Calculated properties

When the metal with the most spin at an O vacancy holding one H (charge 0; with one electron trapped on metals) in low-density amorphous InGaZnO₄ (4.75 g/cm³) is calculated with HSE06 on r2SCAN geometries (remark: not checked against measurements; a learned potential made the glass; this method's Ga and In couplings were 30 to 70% too small in two measured radicals; the isotropic part lacks core polarization; such forms are almost never the stable ones; some sites may ionize in a larger cell; some sites have a separate and much higher structure than the next lower charge's), the isotropic ¹¹⁵In hyperfine coupling (mean over 18 sites where that is In) is 6136 MHz, the isotropic ¹¹⁵In hyperfine coupling (lowest of 18 sites where that is In) is 2758 MHz, the isotropic ¹¹⁵In hyperfine coupling (highest of 18 sites where that is In) is 8192 MHz, the scatter (1σ) of the isotropic ¹¹⁵In hyperfine coupling (over 18 sites where that is In) is 1570 MHz, the isotropic ¹¹⁵In hyperfine coupling (mean over the 10 sites where it's bonded to 3 O) is 6958 MHz and the isotropic ¹¹⁵In hyperfine coupling (mean over the 4 sites where it's bonded to 4 O) is 5910 MHz. We ran HSE06 on r2SCAN geometries on an In atom (neighbours O at 2.14, 2.14, 2.17, 2.20, 2.25 and 2.25 Å; nearest metal Zn at 2.89 Å; 5.0 Å from the defect) at an O vacancy holding one H (charge 0; as H on metal; the missing O was bonded to 1 In, 1 Ga and 1 Zn; nearest metals Zn at 1.7 Å, Ga at 1.8 Å, In at 2.3 Å, Zn at 3.4 Å and Zn at 3.5 Å) in amorphous InGaZnO_x (In/Ga/Zn molar ratio 5/1/6) (remark: not checked against measurements; a learned potential made the glass; it may ionize in a larger cell; this method's Ga and In couplings were 30 to 70% too small in two measured radicals; the isotropic part lacks core polarization; this form is never the stable one in HSE06) and found that its isotropic ¹¹⁵In hyperfine coupling is 85.0 MHz, its principal ¹¹⁵In hyperfine value (smallest in size) is 79.0 MHz, its principal ¹¹⁵In hyperfine value (middle in size) is 80.0 MHz and its principal ¹¹⁵In hyperfine value (largest in size) is 95.0 MHz.